Within DFT (r2SCAN), PaUHf (P63/mmc) is found to have a formation energy of 0.03 eV/atom.
LiMg5NiCrO8 (Immm) was studied in r2SCAN+rVV10, where its formation energy equals -2.62 eV/atom.
Within r2SCAN+rVV10, barium triselenide (BaSe3) (P-42_1m) is found to have a formation energy of -1.27 eV/atom.
TiVClF5 (P1) was studied in r2SCAN+U, where its formation energy equals -3.09 eV/atom.